Within r²SCAN+rVV10, a 4-atom tantalum cluster adsorbed on the α-cristobalite SiO2(101) surface bearing 2.4 trimethylsiloxy and 2.4 OH groups per nm² (remark: this method missed its lab check; reactions weren't searched for, so a lower one may exist) is found to have an energy of the configuration with broken surface bonds relative to the lowest-energy intact one of -5.24 eV.